{"formula": "Ni3Pd3InSn", "sg": "Pm", "xc": "OFR2", "remark": "doubtful: it includes the strain energy of another functional's geometry", "energy of mixing from Ni6InSn and Pd6InSn in the P-6m2 structure [meV/atom]": 45.03}
{"formula": "In1 Ni4 Pd2 Sn1", "sg": "Amm2", "xc": "r²SCAN", "remark": "doubtful", "energy of mixing from Ni6InSn and Pd6InSn in the P-6m2 structure [meV/atom]": 38.27}